Computed values

Compound & Symmetry & Case & Theory & Remark & Result \\
\hline
O$_9$SW$_2$ & Cmmm, No. 65 & - & PBE & doubtful & N(E) within ~0.4 eV of E$_F$ 0.156 states/eV per atom \\
B$_{12}$LaPb & P4/mmm, No. 123 & (001) biaxial strain, ε = +1% & PBEsol & - & N(E) within ~0.4 eV of E$_F$ 0.098 states/eV per atom; E(ε) − E(0) 2.808 meV atom⁻¹; mean in-plane stress σ$_∥$ (positive = tensile) 4.452 GPa \\